crystal, symmetry, system, theory, remark, result
CoRhRu(110) surface, I4mm, d_slab = 9.3 Å, HISS, -, electronic DOS in a window of about ±0.2 eV centered on the Fermi energy 0.396 states/eV per atom; spin polarization around the Fermi energy -32.14 %
Li, -, "(0001) film, about 15 Å thick, with Mn for the outermost Li", AM05, -, electronic DOS in a window of about ±0.2 eV centered on the Fermi energy 0.716 states/eV per atom; spin polarization around the Fermi energy -38.79 %; largest on-site spin moment 4.260 Bohr magnetons
PdTa8, I4/mmm, -, DFT-LDA, -, electronic DOS in a window of about ±0.2 eV centered on the Fermi energy 0.765 states/eV per atom
C2NTi6(101) surface, P42/mnm, d_slab = 8.7 Å, DFT (PBEsol), -, electronic DOS in a window of about ±0.2 eV centered on the Fermi energy 0.752 states/eV per atom
HfPd2Sr(110) surface, P4/mmm, d_slab = 4.8 Å, optB88-vdW, -, electronic DOS in a window of about ±0.2 eV centered on the Fermi energy 0.648 states/eV per atom
AgCa2In, -, "(100)-oriented film, approximately 10 Å thick, {110} in cubic notation, with strontium replacing the outermost calcium", DFT (PBEsol), doubtful, electronic DOS in a window of about ±0.2 eV centered on the Fermi energy 0.700 states/eV per atom
AlCuPt(11-20) surface, P-3m1, d_slab = 8.5 Å, rev-vdW-DF2, -, electronic DOS in a window of about ±0.2 eV centered on the Fermi energy 0.352 states/eV per atom
Hf2ZnC, P63/mmc, -, HISS, -, electronic DOS in a window of about ±0.2 eV centered on the Fermi energy 0.340 states/eV per atom
In3Sn(100) surface, I4/mmm, d_slab = 7.0 Å, hybrid DFT (HSE06), doubtful, electronic DOS in a window of about ±0.2 eV centered on the Fermi energy 0.522 states/eV per atom
Ru5W(10-10) surface, P-62m, d_slab = 4.1 Å, DFT (r2SCAN), -, electronic DOS in a window of about ±0.2 eV centered on the Fermi energy 1.186 states/eV per atom
RhW(100) surface, Pmma, d_slab = 11.0 Å, rev-vdW-DF2, -, electronic DOS in a window of about ±0.2 eV centered on the Fermi energy 0.805 states/eV per atom
HfAuAl, P-62m, -, AM05, -, electronic DOS in a window of about ±0.2 eV centered on the Fermi energy 0.350 states/eV per atom
Sc3Zr, -, "(0001)-oriented film, roughly 8 Å in thickness, outermost Sc sites occupied by Hf", MGGAC, -, electronic DOS in a window of about ±0.2 eV centered on the Fermi energy 1.861 states/eV per atom
LaNiSiN, P4/nmm, -, DFT-LDA, -, electronic DOS in a window of about ±0.2 eV centered on the Fermi energy 0.479 states/eV per atom
ScIrGa2, Cmcm, "(110) surface, 11.5 Å film", DFT (r2SCAN), -, electronic DOS in a window of about ±0.2 eV centered on the Fermi energy 0.467 states/eV per atom
BaCuGa2Pd, P4/nmm, -, DFT-LDA, -, electronic DOS in a window of about ±0.2 eV centered on the Fermi energy 0.499 states/eV per atom